pristine cobalt (0001) substrate, surface Co atom (bonded to 9 Co, and to Cl and Si of the adsorbate; 0.1 Å above the adsorbate-free surface's top heavy atom; one of 2 alike) beside the adsorbed product of the step SiCl4 → SiCl3* + Cl*, surface concentration Γ = 1.19 nm⁻² | r2SCAN+rVV10 (remark: the product may have lower forms) | shortest Co–Co bond length 2.43 Å | Co-Co bond length (max) 2.52 Å | r(Co_surf–Cl_ads) 2.52 Å | r(Co_surf–Si_ads) 2.71 Å